aqueous-phase In–As bond scission in the InAs cluster model In(OH)2(H2O)-AsH2 by CH3COOH (3 additional explicit water molecules, 1 M etchant, pathway in which the metal first binds the incoming group) was studied in ωB97M-V/SMD//B3LYP-D4 (remark: this method missed its lab check; the vibrations don't confirm a saddle; includes the metal's uptake of water; the metal may hold too few waters), where its Gibbs free energy change at 25 °C on going from the separated reactants to transition state 4 (breaking of the In-As bond) equals 15.6 kJ/mol.
the aqueous cleavage of the Si-O bond of SiF3-OSi(CH3)3 (a cluster model of a silylated oxide or low-k film) by water (helped by H3PO4) (3 further explicit waters, etchant at 1 mol/L, associative path) was studied in LC-ωPBE-D3(BJ)/SMD//B3LYP-D4 (remark: this method missed its lab check), where its Gibbs free energy change at 25 °C on going from the separated reactants to transition state 4 (breaking of the Si-O bond) equals 58.7 kJ/mol and its product-complex free energy at 25 °C, referenced to the free reactants equals 32.6 kJ/mol.
Within PBE0-D3(BJ)/SMD//B3LYP-D4, rupture of the Si–O linkage of Si(OSiH3)F2-OSiH3 (a molecular model of SiO2) in water on attack by HO2⁻ (whose O–O linkage stays intact) (extra explicit waters: 3, etchant: 1 M, mechanism: associative) (remark: this method missed its lab check) is found to have a Gibbs free energy change at 25 °C on going from the separated reactants to transition state 4 (breaking of the Si-O bond) of 19.5 kJ/mol and a product-complex free energy at 25 °C, referenced to the free reactants of -16.2 kJ/mol.
Within ωB97M-V/SMD//B3LYP-D4, the reaction of the SiO2 model cluster SiF3-OSi(OH)3 with HF2⁻ and NH4⁺ in water that breaks the Si–O bond (microsolvated by 3 additional H2O, c(preassociated etchant) = 1 mol/L, associative path) (remark: this method missed its lab check) is found to have a Gibbs free energy change at 25 °C on going from the separated reactants to transition state 4 (breaking of the Si-O bond) of -27.3 kJ/mol and a product-complex free energy at 25 °C, referenced to the free reactants of -30.5 kJ/mol.
the aqueous SiF3-OSiF3 + HF2⁻ reaction (Si–O cleavage, SiO2 cluster model) (extra explicit waters: 3, etchant: 1 M, mechanism: associative) was studied in PBE0-D3(BJ)/SMD//B3LYP-D4 (remark: this method missed its lab check), where its Gibbs energy of the fourth transition state relative to the separated reactants (Si-F forms and H transfer, 25 °C) equals -20.2 kJ/mol, its Gibbs free energy change from the separated reactants to the fourth intermediate (an adduct) at 25 °C equals -47.8 kJ/mol, its Gibbs energy of the fifth transition state relative to the separated reactants (Si-O breaks and H transfer, 25 °C) equals -36.4 kJ/mol and its product-complex free energy at 25 °C, referenced to the free reactants equals -55.0 kJ/mol.
Within PBE0-D3(BJ)/SMD//B3LYP-D4, the aqueous cleavage of the Sn-O bond of Sn(OH)3-OGa(OH)2(H2O) (a cluster model of an oxide of In, Ga, Zn or Sn, such as IGZO or ITO) by H3PO4 (3 additional explicit water molecules, 1 M etchant, pathway in which the metal first binds the incoming group) (remark: this method missed its lab check; in ωB97M-V/SMD it lies below a neighboring minimum, so is no barrier from that side; includes the metal's uptake of water; the metal may hold too few waters; forms with a further bridge, which can be much lower, were left out) is found to have a Gibbs free energy change at 25 °C on going from the separated reactants to transition state 4 (breaking of the Sn-O bond) of -44.1 kJ/mol.
Within PBE0-D3(BJ)/SMD//B3LYP-D4, the combined attack of HF(aq) and H3O⁺(aq) that cleaves the Si–N bond in silicon nitride modeled as the cluster Si(NH2)2F-NHSiH3 (microsolvated by 3 additional H2O, c(preassociated etchant) = 1 mol/L, associative path) (remark: this method missed its lab check) is found to have a ΔG(TS4) vs. separated reactants (2 H transfers, 25 °C) of -89.0 kJ/mol, a Gibbs free energy change from the separated reactants to the fourth intermediate (an adduct) at 25 °C of -137.3 kJ/mol, a ΔG(TS5, Si-N breaking) at 25 °C relative to separated reactants of -107.3 kJ/mol and a product-complex free energy at 25 °C, referenced to the free reactants of -149.6 kJ/mol.
Within LC-ωPBE-D3(BJ)/SMD//B3LYP-D4, Si–O bond cleavage in SiF3-OAs(OH)2 (a cluster model of As-doped oxide) by aqueous H3PO4 (extra explicit waters: 3, etchant: 1 M, mechanism: associative) (remark: this method missed its lab check) is found to have a Gibbs free energy change at 25 °C on going from the separated reactants to transition state 4 (breaking of the Si-O bond) of 43.4 kJ/mol and a product-complex free energy at 25 °C, referenced to the free reactants of 22.7 kJ/mol.
the reaction of the SiO2 model cluster Si(OH)F2-OSi(OH)3 with HF2⁻ and NH4⁺ in water that breaks the Si–O bond (microsolvated by 3 additional H2O, c(preassociated etchant) = 1 mol/L, associative path) was studied in ωB97M-V/SMD//B3LYP-D4 (remark: this method missed its lab check), where its Gibbs free energy change at 25 °C on going from the separated reactants to transition state 4 (breaking of the Si-O bond) equals -0.4 kJ/mol and its product-complex free energy at 25 °C, referenced to the free reactants equals -19.5 kJ/mol.
Within DLPNO-CCSD(T)/CBS//B3LYP-D4 plus ωB97M-V/SMD solvation, water attack on cluster-modeled SiO2 (Si(OSiH3)2F-OSiH3) with Si-O bond rupture in aqueous solution (neat H₂O, associative path, 3 added explicit H₂O) (remark: this method missed its lab check) is found to have a Gibbs free energy change at 25 °C on going from the separated reactants to transition state 4 (breaking of the Si-O bond) of 63.6 kJ/mol and a product-complex free energy at 25 °C, referenced to the free reactants of 36.6 kJ/mol.
the aqueous cleavage of the Si-N bond of Si(SiH3)(NH2)2-NHSiH3 (a cluster model of silicon-rich nitride) by water (neat H₂O, associative path, 3 added explicit H₂O) was studied in LC-ωPBE-D3(BJ)/SMD//B3LYP-D4 (remark: this method missed its lab check), where its Gibbs free energy change at 25 °C on going from the separated reactants to transition state 4 (breaking of the Si-N bond) equals 14.4 kJ/mol and its product-complex free energy at 25 °C, referenced to the free reactants equals -33.4 kJ/mol.
Within LC-ωPBE-D3(BJ)/SMD//B3LYP-D4, the aqueous cleavage of the Si-O bond of Si(OH)2F-OSiH3 (a cluster model of SiO2) by acid hydrolysis with H3O⁺ (4 further explicit waters, etchant at 1 mol/L, associative path) (remark: this method missed its lab check; probably too high, as the hydronium must stay beside the bond) is found to have a Gibbs free energy change at 25 °C on going from the separated reactants to transition state 4 (breaking of the Si-O bond) of 68.0 kJ/mol and a product-complex free energy at 25 °C, referenced to the free reactants of 45.8 kJ/mol.
the aqueous cleavage of the Si-O bond of SiF3-OSi(OH)3 (a cluster model of SiO2) by water (helped by H2SO4) (3 further explicit waters, etchant at 1 mol/L, its parts already together, associative path) was studied in r2SCAN-D4/SMD//B3LYP-D4 (remark: this method missed its lab check; the vibrations don't confirm a saddle), where its Gibbs free energy change at 25 °C on going from the separated reactants to transition state 4 (breaking of the Si-O bond) equals 39.5 kJ/mol.
the aqueous SiF3-OSi(OH)3 + HF2⁻ reaction (Si–O cleavage, SiO2 cluster model) (extra explicit waters: 3, etchant: 1 M, mechanism: associative) was studied in PBE0-D3(BJ)/SMD//B3LYP-D4 (remark: this method missed its lab check), where its Gibbs free energy change at 25 °C on going from the separated reactants to transition state 4 (breaking of the Si-O bond) equals -17.6 kJ/mol and its product-complex free energy at 25 °C, referenced to the free reactants equals -42.2 kJ/mol.
Si-N bond scission by aqueous H3PO4 in Si(NH2)2F-NHSiH3 (a model cluster for Si3N4) (1 further explicit water, etchant at 1 mol/L, associative path) was studied in LC-ωPBE-D3(BJ)/SMD//B3LYP-D4 (remark: this method missed its lab check; in ωB97M-V/SMD it lies below a neighboring minimum, so is no barrier from that side), where its Gibbs free energy of the fourth transition state (H transfer) relative to the separated reactants at 25 °C equals -85.1 kJ/mol and its Gibbs free energy of TS5 (H transfer) relative to the separated reactants at 25 °C equals -89.4 kJ/mol.
Within PBE0-D3(BJ)/SMD//B3LYP-D4, Si–N bond cleavage by aqueous OH⁻ in the silicon nitride cluster model Si(OH)2F-NHSiH3 (extra explicit waters: 3, etchant: 1 M, mechanism: associative) (remark: this method missed its lab check) is found to have a Gibbs free energy change at 25 °C on going from the separated reactants to transition state 4 (breaking of the Si-N bond) of 4.6 kJ/mol and a product-complex free energy at 25 °C, referenced to the free reactants of -50.9 kJ/mol.